First-principles data

* CaNi3CuB in P6/mmm: PBEsol density of states within about 0.4 eV of the Fermi level 0.374 states/eV per atom
* Ti$_{2}$Ir in Fd$\bar{3}$m, (111) plane strained biaxially by +2.4%, remaining dimensions unchanged: PBEsol density of states within about 0.4 eV of the Fermi level 1.283 states/eV per atom, energy relative to the unstrained cell 20.76 meV/atom, mean in-plane stress, positive in tension 8.747 GPa
* H$_{4}$FeO$_{2}$Br$_{2}$ in C2/m, 90° spin spiral: PBEsol density of states within about 0.4 eV of the Fermi level 0.321 states/eV per atom, largest spin moment on one atom 3.496 μB, energy relative to the parallel start -0.563 meV per Fe atom
* V$_{6}$CrGe in P3: r2SCAN density of states within about 0.4 eV of the Fermi level 0.966 states/eV per atom, energy relative to the Pm-3 order -12.34 meV/atom
* Au2ZnGa3 in Pn-3m: PBEsol (remark: doubtful) density of states within about 0.4 eV of the Fermi level 0.345 states/eV per atom
* MgAg$_{2}$TeSe$_{4}$ in Imma, (010) plane strained biaxially by +0.5%: PBEsol density of states within about 0.4 eV of the Fermi level 0.342 states/eV per atom, energy relative to the unstrained cell 0.272 meV/atom, mean in-plane stress, positive in tension 0.418 GPa
* Y$_{3}$Ni$_{4}$Pb$_{4}$ in Immm, at the lattice parameters of Y$_{3}$Ni$_{4}$Ge$_{4}$: r2SCAN+rVV10 density of states within about 0.4 eV of the Fermi level 0.479 states/eV per atom
* Sc$_{8}$Fe$_{3}$RuPd$_{4}$ in I4/mmm, uniaxial [001] strain of +0.5%: PBEsol density of states within about 0.4 eV of the Fermi level 0.473 states/eV per atom, energy relative to the unstrained cell 0.221 meV/atom, uniaxial stress, positive in tension 0.828 GPa
* BaCa3Rh6Cu2 in R3m, -3.6% uniaxial strain along [0001]: r2SCAN density of states within about 0.4 eV of the Fermi level 0.837 states/eV per atom, energy relative to the unstrained cell 9.775 meV/atom, uniaxial stress, positive in tension -4.983 GPa
* tantalum tungsten vanadium sulfide Ta2WVS8 in Imm2, at 0.5 gigapascals: r2SCAN+rVV10 density of states within about 0.4 eV of the Fermi level 0.514 states/eV per atom
* Mn3NiAl4 in Fmmm: PBEsol density of states within about 0.4 eV of the Fermi level 0.681 states/eV per atom, spin polarisation near the Fermi level -37.63 %, largest spin moment on one atom 2.125 μB, energy relative to the Pmmm order 1.445 meV/atom
* AlTeS in P2$_{1}$/c: r2SCAN (remark: doubtful) density of states within about 0.4 eV of the Fermi level 0.197 states/eV per atom
* Mo$_{6}$MnFeAl$_{4}$C$_{4}$ in Cm: HISS density of states within about 0.4 eV of the Fermi level 0.316 states/eV per atom, spin polarisation near the Fermi level 0.43 %, largest spin moment on one atom 3.097 μB
* ZrW$_{2}$ in P6$_{3}$/mmc, at the lattice parameters of TiW$_{2}$: r2SCAN density of states within about 0.4 eV of the Fermi level 0.504 states/eV per atom, shear modulus (Hill average) 102.2 GPa, Young's modulus (Hill average) 274.7 GPa, elastic constant C11 455.2 GPa, elastic constant C12 218.4 GPa, elastic constant C13 213.6 GPa
* CoNiSi in Pnma, at a pressure of 20 GPa: PBEsol density of states within about 0.4 eV of the Fermi level 0.717 states/eV per atom
* tin ditelluride in Pa$\bar{3}$, (111) plane strained biaxially by -3%: r2SCAN+SOC (remark: doubtful) density of states within about 0.4 eV of the Fermi level 0.436 states/eV per atom
* RuCoTi2Ge2 in Pmc2_1, orthorhombic: PBEsol density of states within about 0.4 eV of the Fermi level 0.737 states/eV per atom, shear modulus (Hill average) 64.55 GPa, Young's modulus (Hill average) 172.8 GPa, Poisson's ratio (Hill average) 0.338, longitudinal speed of sound in a polycrystal 5.795 km/s, transverse speed of sound in a polycrystal 2.866 km/s
* Fe2Ni5Pd5 in Pmm2, Pmm2 order with 38% unlike pairs: PBEsol density of states within about 0.4 eV of the Fermi level 1.017 states/eV per atom, spin polarisation near the Fermi level -57.07 %, largest spin moment on one atom 3.094 μB, energy relative to the Pmmm order with 67% unlike pairs 9.461 meV/atom
* RbFeI$_{3}$ in P6$_{3}$/mmc, ↑↓↑↓ spin order: LDA (VWN) density of states within about 0.4 eV of the Fermi level 0.830 states/eV per atom, largest spin moment on one atom 3.230 μB, energy relative to the parallel start 59.30 meV per Fe atom
* Cu1 P1 Te3 in P4_2/mnm, -2.25% biaxial (001) strain at constant perpendicular cell length: PBEsol density of states within about 0.4 eV of the Fermi level 0.442 states/eV per atom
* LaRu$_{12}$B$_{6}$ in R$\bar{3}$m: r2SCAN density of states within about 0.4 eV of the Fermi level 0.708 states/eV per atom
* W$_{3}$ZrS$_{7}$Te in P3m1: SOGGA density of states within about 0.4 eV of the Fermi level 0.157 states/eV per atom
* TaNb$_{2}$Ni$_{2}$Al$_{7}$ in Cm, uniaxial [010] strain of +3%: PBEsol density of states within about 0.4 eV of the Fermi level 0.630 states/eV per atom, energy relative to the unstrained cell 9.596 meV/atom, uniaxial stress, positive in tension 6.783 GPa
* W$_{7}$Rh$_{6}$ in R$\bar{3}$m, at the lattice parameters of Hf$_{7}$Rh$_{6}$: r2SCAN density of states within about 0.4 eV of the Fermi level 0.895 states/eV per atom
* VMo$_{3}$S$_{7}$Se in P3m1, at the lattice parameters of VSn$_{3}$S$_{7}$Se: PBEsol (remark: doubtful: the run may have ended in a false, metastable or unconverged electronic or spin state) density of states within about 0.4 eV of the Fermi level 1.184 states/eV per atom, largest spin moment on one atom 0.000 μB
* Ni$_{12}$In$_{2}$AlGa in I4/mmm, (001) plane strained biaxially by -2.4%: TM density of states within about 0.4 eV of the Fermi level 0.807 states/eV per atom, spin polarisation near the Fermi level -35.87 %, largest spin moment on one atom 0.370 μB
* WTiCrC$_{3}$ in P$\bar{6}$m2, ordered P$\bar{6}$m2 structure with 0% unlike-atom pairs: HSE06 density of states within about 0.4 eV of the Fermi level 0.273 states/eV per atom, spin polarisation near the Fermi level 30.31 %, largest spin moment on one atom 0.145 μB
* Co$_{4}$CuSe$_{8}$ in F$\bar{4}$3m, uniaxial [001] strain of +1.2%: vdW-DF3-opt1 density of states within about 0.4 eV of the Fermi level 0.538 states/eV per atom, energy relative to the unstrained cell 0.402 meV/atom, uniaxial stress, positive in tension 0.751 GPa
* Ti$_{4}$ZnCd in Pmmn: r2SCAN density of states within about 0.4 eV of the Fermi level 0.758 states/eV per atom
* Y$_{5}$ZrZn$_{6}$ in Immm: PBEsol density of states within about 0.4 eV of the Fermi level 0.882 states/eV per atom
* RuInS4 in P21/c: PBEsol density of states within about 0.4 eV of the Fermi level 0.560 states/eV per atom
* LiZrPdGa in P-43m: HSE06 density of states within about 0.4 eV of the Fermi level 0.185 states/eV per atom